DFT results

Na substituting for Si in β-silicon nitride (q = -3, defect density 1×10²⁰ cm⁻³, without phonon-carrier scattering, orientational average) was studied in PBEsol (partly with r2SCAN force constants) + T-matrix and Boltzmann transport (remark: the same calculation in r2SCAN missed its lab check on dopants that give free carriers; the defect's scattering is probably a little low; this method makes the pure crystal's conductivity far too high), where its κ_ph at 300 K for a 20 nm phonon-boundary scattering length equals 14.0 W m⁻¹ K⁻¹, its κ_ph at 300 K for a 100 nm phonon-boundary scattering length equals 22.8 W m⁻¹ K⁻¹ and its κ_ph at 300 K for a 1000 nm phonon-boundary scattering length equals 33.8 W m⁻¹ K⁻¹.

gaseous GaMe2(CH2tBu) (name: dimethyl(neopentyl)gallium) was studied in B2GP-PLYP-D3(BJ)//ωB97X-D3(BJ) (remark: not checked against measurements), where its adiabatic ionization potential equals 7.99 eV.

The reaction Mo(cht)(CO)3 → C10H7MoO3* + H* (by C-H scission; Mo(cht)(CO)3 = tricarbonyl(cycloheptatriene)molybdenum) on Cu(111) (clean surface) (supercell area of 0.88 nm²) was studied in RPBE//r2SCAN+rVV10 (remark: r2SCAN+rVV10 missed its lab check on barriers; crowded by its periodic images; the adsorbed molecule has a nearly broken bond), where its ΔE‡ (from the adsorbed state) equals 0.90 eV.

V_O near the a-HfO2/a-SiO2 interface (layer: amorphous HfO2, distance from interface 1: 0.3 Å, bonded atoms: 1 Hf + 1 Si) was studied in TASK (remark: one site in one model; a metastable level in HSE06; a lower structure may be missing; the same calculation in HSE06 missed its lab check), where its defect level (+2/+1) above E_V of a-HfO2 equals 3.81 eV.

A Mn interstitial in β-gallium oxide was studied in DD-RSH-CAM, where its Mn–O nearest-neighbour bond length for charge +6 equals 1.86 Å, its Mn–O nearest-neighbour bond length for charge +4 equals 1.83 Å, its Mn–O nearest-neighbour bond length for charge +3 equals 1.85 Å, its Mn–O nearest-neighbour bond length for charge +2 equals 1.92 Å and its Mn–O nearest-neighbour bond length for charge +1 equals 1.95 Å.

Within r2SCAN with HSE06 band edges, a substitutional N dopant in diamond cubic silicon (remark: a further charge may be stable; this method missed its lab check) is found to have a maximum stable charge state, q_max of 0.00 e and a minimum stable charge q_min of -1 e.

The 24 Ga atoms in low-density amorphous InGaZnO4 (5.53 g/cm³) (defect-free quenched configuration #2) was studied in r²SCAN (remark: not checked against measurements; a learned potential made the glass), where its one-sigma scatter of initial-state 1s BE shifts among Ga atoms equals 0.24 eV, its initial-state min(E_B) − ⟨E_B⟩ for Ga 1s equals -0.64 eV and its highest Ga 1s binding energy shift from the atoms' average in the initial-state approximation equals 0.54 eV.

Within one-shot HSE06 on r2SCAN+rVV10 orbitals and geometries, a polar o-phase (Pca21) ZrO2 (100) film with 6 layers of metal ions and vacuum on both sides (polar axis c, 1×2 cell, bare, doped with 2 N for O and 1 O vacancy per 51 Å² cell, dopants in the second cation layer) (remark: the same calculation in r2SCAN+rVV10 missed its lab check; the doped film is only metastable; the doped film is only metastable with the dopants in the middle) is found to have a ΔE_seg referenced to the centre of the slab (negative favours segregation) of -0.272 eV per N.

Within LDA, polar orthorhombic (Pca21) ZrO2 with La on 3.12% of the cation sites and Ta on 3.12% of the cation sites (stress-free, one quasi-random Zr30LaTaO64 cell, uniform polarization reversal with oxygen crossing the cation planes, through Pbcm) (remark: the same calculation in r2SCAN+rVV10 missed its lab check; real films switch at far lower fields) is found to have an intrinsic coercive field from the maximum slope of the switching path, forward of 14.6 MV/cm and a backward intrinsic coercive field (maximum-slope estimate from the switching path) of 15.2 MV/cm.

one Zn atom filling a single Mo vacancy 4.1 Å beneath the Si-terminated (110) facet of Mo3Si was studied in RPBE on rescaled rev-vdW-DF2 geometries (remark: the same calculation in rev-vdW-DF2 missed its lab check on pure metals), where its formation energy of substitutional Zn on the Mo site (referenced to the elemental solids) equals 1.67 eV.

A freestanding (0001) thin film (t = 0.8 nm) of hexagonal molybdenum phosphide (P-6m2, No. 187) (5 atomic layers thick, Mo-terminated top and bottom, top side covered with 5.5 ordered Cl adatoms per nm², current in the [1-100] direction at 300 K) was studied in RPBE on rescaled r2SCAN geometries (remark: not checked against measurements; the adsorbed atoms are so close that they probably repel and overlap; for the clean film: functionals differ widely on its moments), where its fraction of the adsorbate-free film's ballistic conductance along the same lattice direction equals 0.724.

Within RPBE, the vacancy left by removing one Si atom from the Si/Zr-terminated (101) surface of CuAl2-type Zr2Si (most stable bulk-truncated termination) (remark: not checked against measurements; uses lower magnetic states in which it wasn't relaxed; this ideal face wouldn't be stable in equilibrium) is found to have an effective formation energy E_f,eff at T = 300 °C, referenced to the stoichiometric bulk of 1.26 eV.

dissociative electron ionisation of an isolated LuF3 molecule into LuF2⁺, atomic fluorine and 2 outgoing electrons was studied in CCSD(T)//ωB97X-D3(BJ) (remark: not checked against measurements), where its thermodynamic threshold (T = 0 K) equals 13.41 eV.

Ge–Ge bond cleavage in the SiGe cluster model Ge(SiH3)2(OH)-GeH3 by HF2⁻ in aqueous solution (explicit solvation by 3 extra waters, 1 molar etchant, direct channel, not via an adduct) was studied in LC-ωPBE-D3(BJ)/SMD//B3LYP-D4 (remark: this method missed its lab check; in ωB97M-V/SMD it lies below a neighboring minimum, so is no barrier from that side), where its ΔG‡ for H transfer via TS3 measured from the separated reactants at 25 °C equals 143.7 kJ/mol.

Within ωB97M-V//r2SCAN+rVV10, (ethylcyclopentadienyl)(pyrrolyl)ruthenium adsorbed on a full inhibitor layer of acetic acid (bound by AcOH + OH* → C2H3O2* + H2O; 3.4 per nm²) on a-SiO2 with a surface OH coverage of 4.1 per nm² (supercell area of 1.45 nm²) (remark: not checked against measurements; one patch of a glass that a learned potential made; the slab has a lower form) is found to have an energy of molecular adsorption, with negative values meaning bound of -0.86 eV.

the H3O⁺-promoted hydrolysis of the Si–N bond of the Si3N4 model cluster Si(NH2)F2-N(SiH3)2 in water (with 3 extra explicit water molecules and 1 M etchant, via an associative route) was studied in ωB97M-V/SMD//B3LYP-D4 (remark: this method missed its lab check; ωB97M-V's Si-N barriers are far below those from measured etch rates), where its Gibbs energy of activation at 25 °C taken as the largest increase from the reactants or any preceding minimum equals 35.9 kJ/mol, its base-10 logarithm of the per-bond Eyring rate in s⁻¹ at 25 °C and an etchant concentration of 1 mol L⁻¹ equals 6.5 and its log10 k_Eyring (second order, per bond, k in L mol⁻¹ s⁻¹, dilute limit, 25 °C) equals 6.5.

AuCd3 (P63cm) (r2SCAN structure) was studied in r2SCAN+SOC, where its average Fermi velocity equals 11.8 ×10⁵ m/s.

The band of the rock of NH2 bonded to two Hf (4 modes per cell) on aminated monoclinic HfO2(001), with 3.8 bridging NH2 and 3.8 bridging OH per nm² (simulation cell of 1.1 nm²) was studied in r2SCAN+rVV10 (remark: such values missed their lab check in r2SCAN+rVV10), where its harmonic band position averaged over modes with intensities as weights equals 584 cm⁻¹ and its harmonic wavenumber after deuteration (H → D) equals 468 cm⁻¹.

yttrium and niobium co-doped ZrO2, monoclinic P21/c polymorph, 6.25% and 6.25% of cation sites respectively (in-plane lattice fixed to the polar phase's (001) plane at +2% biaxial strain, most stable orientation of this phase, one Zr28Y2Nb2O64 special quasirandom structure) was studied in PBEsol (remark: not checked against measurements), where its mean static relative permittivity at constant strain equals 21.3, its ε_zz(0) at fixed strain, z along the film normal, long and twofold axes perpendicular to z equals 24.3, its ⟨ε_∞⟩ equals 5.33, its smallest principal component of the clamped static dielectric tensor equals 17.6, its median principal value of the static relative permittivity tensor, constant strain equals 21.7 and its highest principal static relative permittivity at constant strain equals 24.4.

the gas-phase reaction Ti(MeCp)(NEt2)3 → Ti(MeCp)(NEt2)2 + NEt2 was studied in a collision-limit estimate on ωB97M-V//PBE0-D3(BJ) (remark: not checked against measurements), where its log10(k∞,max/s⁻¹) at 200 °C equals -5.3, its log10(k∞,max/s⁻¹) at 300 °C equals -0.7 and its log10(k∞,max/s⁻¹) at 400 °C equals 2.5.

a polar o-phase (Pca21) Hf0.5Zr0.5O2 (101) film with 8 layers of metal ions and vacuum on both sides (P ∥ c, alt. Hf/Zr planes, O swapped for 2 F on both sides, 3× per side per 37 Å²) was studied in r2SCAN+rVV10 (remark: not checked against measurements), where its avg. O bond length (O CN = 3, negative polar face) equals 2.05 Å and its average Bader charge of 3-fold cation-coordinated oxygen at the negatively polarized surface equals -1.28 e.

Within one-shot HSE06 on r2SCAN+rVV10 orbitals and geometries, a free-standing (100) film of 6 cation layers cut from polar orthorhombic (Pca21) Hf0.5Zr0.5O2 (polar axis c, Hf and Zr in alternate planes, 1×2 cell, bare, doped with 1 Sr for Hf and 1 O vacancy per 51 Å² cell, dopants in the second cation layer at the face with the lower vacuum level before doping) (remark: the same calculation in r2SCAN+rVV10 missed its lab check; includes a lasting rearrangement of the host) is found to have a segregation energy from the film's middle (negative if favorable) of -0.695 eV per Sr.

Within r²SCAN, cubic iridium (Fm-3m, No. 225) (tensile axis ∥ [100], all other σ_ij = 0) (remark: past the first instability in r2SCAN) is found to have a bond length d of the most stretched Ir–Ir pair at a tensile strain of 12.5% of 2.857 Å, a bond length d of the most stretched Ir–Ir pair at a tensile strain of 15% of 2.888 Å, a bond length d of the most stretched Ir–Ir pair at a tensile strain of 17.5% of 2.918 Å, a bond length d of the most stretched Ir–Ir pair at a tensile strain of 20% of 2.950 Å, a bond length d of the most stretched Ir–Ir pair at a tensile strain of 22.5% of 2.983 Å and a bond length d of the most stretched Ir–Ir pair at a tensile strain of 25% of 3.016 Å.

A surface O atom (bonded to 3 Al, and to P of the adsorbate; level with the adsorbate-free surface's top heavy atom; one of 3 alike) beside reacted PCl3 (split into P (on O) and 3 × Cl (on Al)) on bare α-Al2O3(0001) (coverage 0.73 per nm²) was studied in r2SCAN on r2SCAN+rVV10 geometries (remark: other products may be lower), where its ground-state q_Bader(O) equals -1.63 e and its O Bader charge (core-hole state, incl. hole charge) equals -0.97 e.